* (NH2 + H)/Si(100)-(2×1) (one pair on each dimer, every NH2 on the same side of the row), etch step (*Si)2(*SiH)Si(NH2) + H2O(g) → (*Si)2(*SiH)Si(OH) + NH3(g) (H2O replacing NH2), computational cell spanning 1.18 nm² in the surface plane: r²SCAN+rVV10 (remark: this method missed its lab check on barriers) ΔE‡ relative to the adsorbed reactants 0.85 eV, transition-state energy minus the sum of the isolated reactant energies 0.30 eV, reverse barrier from the adsorbed products 0.93 eV
* amorphous phase of In-Ga-Zn-O with 3:1:1 cation stoichiometry, Zn atom (bonded to 4 O; 3.13 Å from the defect) at interstitial H (charge +1; as a hydroxyl; nearest metals In at 2.4 Å, In at 2.5 Å, In at 2.6 Å, Ga at 3.1 Å and In at 3.1 Å): r2SCAN meta-GGA (remark: not checked against measurements; a learned potential made the glass; without the cell's charged background, about 0.2 eV higher per unit of positive charge; with the core hole its sign may differ) initial-state Zn 1s binding energy relative to the average for zinc in the defect-free film 0.30 eV, change in the atom's initial-state Zn 1s binding energy on introducing the defect 0.03 eV
* dication [Zn(NH3)(H2O)5]²⁺ in water, octahedral, S = 0: ωB97M-V/SMD//B3LYP-D4 with no outer waters Zn-NH3 bond order (Wiberg) 0.19, smallest Wiberg bond order among the Zn–OH2 bonds 0.10, Zn–H₂O Wiberg bond order (highest value) 0.11
* tetragonal (P42/nmc) phase of HfO2 doped with Ca on 6.25% of cation sites, with 3.12% of the O sites vacant for charge compensation, in-plane lattice fixed to the polar phase's (111) plane at -2% biaxial strain, most stable orientation of this phase, one Hf30Ca2O62 special quasirandom structure: r²SCAN+rVV10 (remark: not checked against measurements; the tetragonal cell is distorted, and is tetragonal only on average) mean high-frequency relative permittivity 4.61
* Ag [Fm-3m, no. 225], free-standing 0.47 nm diameter [111] nanowire, 7 atoms per unit cell: RPBE on rescaled r²SCAN geometries (remark: run without spin, though it may be magnetic) DOS at E_F 1.17 states/(eV atom)
* oxygen interstitial (O_i) in amorphous In2O3, site where the 0 charge state forms a peroxide anion, each O coordinated to two In, at 2.12 and 2.20 Å for one O and 2.17 and 2.21 Å for the other: HSE06 hybrid DFT (remark: a learned potential made the glass; not checked against measurements, and a related check on crystals missed; one site in one model) transition level ε(0/-2) measured from the VBM 1.81 eV
* the reaction Al(Me-amd)Cl* → Al(Me-amd)* + Cl* on Al/Ir-terminated IrAl(110), Me-amd: N,N'-dimethylacetamidinate: optB88-vdW//rev-vdW-DF2 (remark: the same calculation in rev-vdW-DF2 missed its lab check) activation energy (E_a) relative to the adsorbed reactant state 0.54 eV
* a-Si3N4 with an areal density of 4.3 per nm² for NH2 and 4.3 per nm² for NH, reaction [C5H7O2]* + RuCp2 → C5H5* + [C5H7O2]Ru(C5H5) (RuCp2 = bis(cyclopentadienyl)ruthenium) at a full inhibitor layer of acetylacetone (enol) (bound by Hacac + NH2* → C5H7O2* + NH3; 3.4 per nm²), 10 Pa gas pressure, 1.16 nm² cell: transition-state theory on optB88-vdW//r²SCAN+rVV10 (remark: not checked against measurements; from a constrained structure, not a true saddle; its edge-sharing tetrahedra may be unusually reactive; one patch of a glass that a learned potential made; the final products' energy is unknown; the slab has a lower form; with estimated vibrations) log10 of the net rate per site in s⁻¹ at 150 °C, ignoring competing reactions -73.2, log10 of the net rate per site in s⁻¹ at 250 °C, ignoring competing reactions -59.3, log10 of the net rate per site in s⁻¹ at 350 °C, ignoring competing reactions -49.9
* gas-phase reaction between RhCl(CO)2 and SiH3 yielding Rh(CO)2 and SiH3Cl by abstraction: ωB97M-V//ωB97X-D3(BJ) (remark: this method missed its lab check on transition metals' reaction enthalpies) enthalpy of reaction at 298 K -109.8 kJ/mol, Gibbs free energy of reaction at 100 °C and 1 bar -106.8 kJ/mol, Gibbs free energy of reaction at 200 °C and 1 bar -105.8 kJ/mol, Gibbs free energy of reaction at 300 °C and 1 bar -104.7 kJ/mol, Gibbs free energy of reaction at 400 °C and 1 bar -103.7 kJ/mol
* bare Cu(111), reaction RuO4 → RuO4* (between the inhibitors) at a full inhibitor layer of benzotriazole (bound by benzotriazole → C6H4N3* + ½ H2; 4.7 per nm²), less one molecule per cell,, 1.48 nm² cell, gas at 10 Pa: transition-state theory on rev-vdW-DF2//r²SCAN+rVV10 (remark: not checked against measurements; from a constrained structure, not a true saddle; the adsorbed precursor is ionized, so this holds only at about one per cell; the inhibitors move aside, over an unknown barrier; the top may be a constrained point on the way into the layer; with estimated vibrations) log10 of the net rate per site in s⁻¹ at 150 °C, ignoring competing reactions 2.0, log10 of the net rate per site in s⁻¹ at 250 °C, ignoring competing reactions 1.7, log10 of the net rate per site in s⁻¹ at 350 °C, ignoring competing reactions 1.6
* amorphous SiO2 surface with 4.1 OH groups per square nanometer, reaction O-H* + SiHCl3 → O-SiCl3* + H2 (first ligand exchange), calculated in a cell of 1.45 square nanometers: r²SCAN+rVV10 (remark: one patch of a glass that a learned potential made) calculated gap between the highest occupied and lowest unoccupied levels of the unreacted thin slab (surface states included) 6.20 eV, calculated transition-state bandgap of the thin slab with surface states included 5.10 eV, calculated thin-slab band gap with surface states for the product surface after any gaseous product has desorbed 6.19 eV
* substitutional nitrogen impurity (N_O) in an amorphous oxide of In and Ga in the atomic ratio 1:2, O site originally coordinated by Ga (1.82 Å) and two In (2.10 and 2.21 Å): HSE06 (relaxed in HSE06) (remark: a learned potential made the glass; not checked against measurements, and a related check on crystals missed; one site in one model) effective two-electron correlation energy (U_eff) 0.66 eV
* amorphous In-Ga-Zn oxide (In:Ga:Zn = 4:2:3), O atom (bonded to 2 In, 1 Ga and 1 Zn; 2.77 Å from the defect) at an O vacancy holding one H (charge +1; as H on metal; the missing O was bonded to 2 In and 2 Zn; nearest metals In at 2.0 Å, Zn at 2.2 Å, In at 2.3 Å, Zn at 2.6 Å and In at 3.4 Å): r2SCAN meta-GGA (remark: such values missed their lab check; a learned potential made the glass) C_Q(¹⁷O) 3.56 MHz, η_Q 0.53
* the gas-phase ligand exchange Ni(CH2CHCH2)Cp + AlH3 → NiHCp + AlH2(CH2CHCH2): transition-state theory with Eckart tunneling on ωB97M-V//ωB97X-D3(BJ) (remark: not checked against measurements; in ωB97M-V at 300 °C it's limited by the products' separation, so only an upper bound; part of the path wasn't followed, so the barrier may be higher; needs a change of spin, so may be far slower; overstated, as the saddle lies below the reactants) log10 of the triplet-channel high-pressure limiting rate coefficient in cm³ molecule⁻¹ s⁻¹ at 100 °C -16.1, log10 of the triplet-channel high-pressure limiting rate coefficient in cm³ molecule⁻¹ s⁻¹ at 200 °C -14.0, log10 of the triplet-channel high-pressure limiting rate coefficient in cm³ molecule⁻¹ s⁻¹ at 300 °C -12.6, log10 of the triplet-channel high-pressure limiting rate coefficient in cm³ molecule⁻¹ s⁻¹ at 400 °C -11.6
* 4H-SiC [P63mc], P on C's site next to a vacancy of C, 4H polytype, charge +2, spin 1/2, on the quasi-cubic site of C and the quasi-cubic site of C, about C1 symmetry: HSE06 hybrid DFT summed spin population Σρ(C) 0.31 electrons, summed spin population Σρ(P) 0.01 electrons, summed spin population Σρ(Si) 0.69 electrons
* Ni(111) surface carrying 1.6 adsorbed sulfur atoms per nm², with no termination before adsorption, simulation cell with a 0.62 nm² cross-section parallel to the surface: r²SCAN+rVV10 (remark: its electronic state is in doubt) mean Bader charge before modification of surface Ni bonded to 1 S of the added atoms -0.04 e, mean atoms-in-molecules (AIM) Bader charge after the modification for surface Ni having 1 added S in its coordination shell 0.08 e, initial mean bond distance to back-bonded Ni neighbors, intact bonds, for surface Ni that takes up 1 added S 2.445 Å, mean Ni–Ni back-bond length after modification, intact back bonds of surface Ni bonded to 1 added S 2.473 Å
* sapphire (Al2O3), Al vacancy defect (Vac(Al)), M_tot = 3 μ_B at q = 0, M_tot = 2 μ_B at q = -1: HSE06 hybrid DFT (remark: the spin is unsure; such values missed their lab check) luminescence band width at 0 K for capture of an electron by the defect with charge 0 0.55 eV
* aqueous-phase reaction of F⁻ with Si(SiH3)F2-SiH3 (Si cluster model) that breaks the Si-Si bond, associative attack at 1 molar etchant, with 3 more water molecules included explicitly: r²SCAN-D4/SMD//B3LYP-D4 (remark: this method missed its lab check; the change with temperature is unreliable) log10(k_Eyring/s⁻¹) per bond at 80 °C with 1 mol/L etchant 4.4
* bond scission of adsorbed Ta(CH2)(CH3)2Cl2 that gives Ta(CH3)2Cl2* and CH2* on the Si-terminated (10-12) surface of TaSi2: harmonic transition-state theory on r²SCAN+rVV10//rev-vdW-DF2 (remark: the same calculation in rev-vdW-DF2 missed its lab check on barriers; the barrier may be far too high, as the path may not begin at the reactant's lowest pose) log10 of the rate constant of the forward reaction in s⁻¹ at 200 °C 0.1, log10 of the rate constant of the forward reaction in s⁻¹ at 300 °C 2.3, log10 of the rate constant of the forward reaction in s⁻¹ at 400 °C 3.8
* diffusion of the Si vacancy in bulk Pnma NiSi: RPBE (remark: the same calculation in r2SCAN missed its lab check) migration activation energy 0.88 eV
* breakdown of Al(CH3)Br already adsorbed on tungsten (110) into AlBr* and CH3*: optB88-vdW//rev-vdW-DF2 (remark: this method puts whole depositions too far uphill; a bond is so stretched that an adsorbate may be little more than its pieces) ΔE of reaction with adsorbates at infinite separation -0.01 eV
* AlHF(ads) → AlH(ads) + F(ads) on Al-terminated Al3Ta(110): rev-vdW-DF2 (remark: this method missed its lab check; the top lies below the separated reactants or products) activation energy (E_a) relative to the adsorbed reactant state 0.59 eV
* Sm-substituted polar orthorhombic ZrO2 with Sm on 6.25% of cation sites and 1.56% of the O sites vacant to compensate it, fully relaxed, one Zr30Sm2O63 special quasirandom structure (SQS), single-domain, x_1 along the long axis and x_3 along P, with P referenced to fluorite: HSE06 hybrid DFT (remark: not checked against measurements) piezoelectric coefficient e33 -1.36 C/m², piezoelectric coefficient e31 -1.76 C/m², piezoelectric coefficient e32 -1.74 C/m², piezoelectric coefficient e15 -0.30 C/m², piezoelectric coefficient e24 0.61 C/m²
* bare amorphous HfO2, reaction Hf* + 4 CH3COOH(g) → Hf vacancy holding 4 H + Hf(CH3COO)4(g) at a top Hf atom (originally bonded to 5 O), 1.19 nm² cell: r²SCAN+rVV10 (remark: this method missed its lab check on which materials etch; one patch of a glass that a learned potential made) net reaction energy per atom removed -3.72 eV